At the rev-vdW-DF2 level, CH3CH2I(ads) → CH2CH2I(ads) + H(ads) on Mo(110) at a C6H6 precoverage of 1.7 nm⁻² (surface cell area 1.75 nm²) (remark: this method missed its lab check on clean surfaces' barriers; the saddle is mainly another motion than the bond's breaking; a reactant or product has no intact minimum; further bonds break past the saddle) shows a transition-state energy relative to the adsorbed reactant of 0.00 eV.
At the r2SCAN with half a core hole level, an O atom (neighbours Ga at 1.89 Å (which has 5 O), Ga at 1.91 Å (5 O), In at 2.20 Å (6 O)) in amorphous In-Ga oxide (In:Ga = 1:2) (defect-free, quenched sample 3, 1 eV broadening, energy scale calibrated to ZnO's measured peak) (remark: such values missed their lab check; a learned potential made the glass) shows an O K-edge onset energy (σ = 0.25 Mb) of 532.26 eV, an O K-edge XAS centroid (528–548 eV) of 539.11 eV, an oxygen K-edge absorption peak energy (1st of 4 peaks) of 534.2 eV, a photon energy of O K-edge absorption peak 2 of 4 of 537.2 eV, a position of the 3rd of 4 oxygen K-edge X-ray absorption peaks of 539.6 eV and an O K-edge XANES peak energy (peak 4 of 4) of 546.2 eV.
At the LC-ωPBE-D3(BJ)/SMD//B3LYP-D4 level, the Si–Si oxidation reaction between the HO2⁻ anion and the Si(SiH3)(OH)2–SiH3 molecular cluster model of silicon in water (6 more waters included explicitly, 1 mol dm⁻³ etchant, oxidation proceeds stepwise) (remark: this method missed its lab check) shows an overall free-energy barrier ΔG‡ (25 °C, largest climb from the reactants or any earlier minimum) of 61.9 kJ mol⁻¹ and a log10(k_Eyring/s⁻¹) per bond at 25 °C with 1 mol/L etchant of 2.0.
According to r2SCAN on r2SCAN+rVV10 geometries, a t-Hf0.5Zr0.5O2 (101) slab in vacuum (P42/nmc, 6 cation layers) (indexed with a 3.6 × 3.6 × 5.2 Å unit cell, Hf and Zr alternating plane by plane, unpassivated faces, 1 Zn at Hf sites plus 1 vacant O site per 45 Å² cell, dopants in the next-to-outermost cation layer) (remark: the same calculation in r2SCAN+rVV10 missed its lab check; the doped film is only metastable; the doped film is only metastable with the dopants in the middle; includes a rearrangement of a face with the dopants in the middle) has an E_seg relative to the middle of the film (negative means favorable) of -0.985 eV per Zn.